First-principles data

When WCl$_5$/Pd(111), clean surface (associative (non-dissociative) adsorption at 0.95 nm⁻²) is calculated with vdW-DF2 (remark: the program warned about an electronic state), the shortest W-Pd bond length between adsorbate and surface is 2.69 Å.